According to HSE06 hybrid DFT, B on Ga's site next to Fe on Ga's site in wurtzite GaN in P63mc (charge -1, spin 2, about C1 symmetry, nucleus: Ga with 4 N at 1.92 to 1.96 Å, 3.18 Å from the atom with the most spin) (remark: the isotropic part lacks core polarization) has a ⁶⁹Ga principal hyperfine coupling constant (smallest in magnitude) of 7.28 MHz, an intermediate-magnitude principal value of the ⁶⁹Ga hyperfine tensor of 8.03 MHz and a largest-magnitude principal value of the ⁶⁹Ga hyperfine tensor of 9.73 MHz.
At the HSE06 hybrid DFT level, a substitutional Sb impurity at the Ga site (Sb_{Ga}) in GaP (charge -1, spin 1/2, about C3v symmetry, nucleus: Ga with 4 P at 2.35 to 2.37 Å, 3.29 Å from the atom with the most spin, mean of 3 alike) (remark: the isotropic part lacks core polarization) shows a ⁶⁹Ga principal hyperfine coupling constant (smallest in magnitude) of -20.5 MHz, an intermediate-magnitude principal value of the ⁶⁹Ga hyperfine tensor of -25.5 MHz and a largest-magnitude principal value of the ⁶⁹Ga hyperfine tensor of -27.3 MHz.
According to HSE06 hybrid DFT, the Li-Zr pair (Li_{Ga}–Zr_{Ga}) in β-Ga2O3 in No. 12 (charge +1, spin 1, on the Ga site with 4 O at a mean 1.84 Å and the Ga site with 6 O at a mean 2.00 Å, about C1 symmetry, nucleus: Ga with 4 O at 1.81 to 1.89 Å, 3.54 Å from the atom with the most spin) (remark: the isotropic part lacks core polarization) has a ⁶⁹Ga principal hyperfine coupling constant (smallest in magnitude) of -39.1 MHz, an intermediate-magnitude principal value of the ⁶⁹Ga hyperfine tensor of -40.7 MHz and a largest-magnitude principal value of the ⁶⁹Ga hyperfine tensor of -41.6 MHz.
According to HSE06 hybrid DFT, F on O's site next to Ga on Al's site in θ-Al2O3 in C2/m (charge 0, spin 1/2, on the Al site with 4 O at a mean 1.77 Å and the O site with 3 Al at a mean 1.83 Å, about Cs symmetry, nucleus: Ga with 3 O at 1.87 to 1.89 Å, part of the defect and with the most spin) (remark: this charge is never the stable one; the isotropic part lacks core polarization) has a ⁶⁹Ga principal hyperfine coupling constant (smallest in magnitude) of 5267 MHz, an intermediate-magnitude principal value of the ⁶⁹Ga hyperfine tensor of 5269 MHz and a largest-magnitude principal value of the ⁶⁹Ga hyperfine tensor of 5472 MHz.
According to HSE06 hybrid DFT, the Ga-S pair (Ga_{Si}–S_{O}) in alpha-quartz SiO2 (charge 0, spin 1/2, about C1 symmetry, nucleus: Ga with 3 O at 1.76 to 1.79 Å and 1 S at 2.34 Å, part of the defect, 2.34 Å from the atom with the most spin) (remark: the isotropic part lacks core polarization) has a ⁶⁹Ga principal hyperfine coupling constant (smallest in magnitude) of -38.3 MHz, an intermediate-magnitude principal value of the ⁶⁹Ga hyperfine tensor of -39.0 MHz and a largest-magnitude principal value of the ⁶⁹Ga hyperfine tensor of -44.4 MHz.
At the HSE06 hybrid DFT level, Pd on Ga's site in zinc-blende GaAs in F-43m (charge 0, spin 3/2, about Td symmetry, nucleus: Ga with 4 As at 2.45 Å, 8.01 Å from the atom with the most spin, mean of 12 alike) (remark: the ground state is unsure; the isotropic part lacks core polarization) shows a ⁶⁹Ga principal hyperfine coupling constant (smallest in magnitude) of 3.91 MHz, an intermediate-magnitude principal value of the ⁶⁹Ga hyperfine tensor of 3.94 MHz and a largest-magnitude principal value of the ⁶⁹Ga hyperfine tensor of 5.87 MHz.
At the HSE06 hybrid DFT level, Tc on Ga's site in InGaZnO4 in P2/m (Ga and Zn ordered in rows, charge +1, spin 3/2, about Cs symmetry, nucleus: Ga with 5 O at 1.86 to 2.21 Å, 3.41 Å from the atom with the most spin, mean of 2 alike) (remark: the isotropic part lacks core polarization) shows a ⁶⁹Ga principal hyperfine coupling constant (smallest in magnitude) of 39.0 MHz, an intermediate-magnitude principal value of the ⁶⁹Ga hyperfine tensor of 39.4 MHz and a largest-magnitude principal value of the ⁶⁹Ga hyperfine tensor of 44.6 MHz.
According to HSE06 hybrid DFT, the Ga-Ta pair (Ga_{Hf}–Ta_{Hf}) in ordered Hf0.5Zr0.5O2 in No. 7 (polar orthorhombic phase, Hf and Zr in alternate (001) planes, charge +1, spin 1/2, about C1 symmetry, nucleus: Ga with 6 O at 1.97 to 2.05 Å, part of the defect, 2.02 Å from the atom with the most spin) (remark: a lower, rearranged state exists; the isotropic part lacks core polarization) has a ⁶⁹Ga principal hyperfine coupling constant (smallest in magnitude) of -81.1 MHz, an intermediate-magnitude principal value of the ⁶⁹Ga hyperfine tensor of -83.0 MHz and a largest-magnitude principal value of the ⁶⁹Ga hyperfine tensor of -84.4 MHz.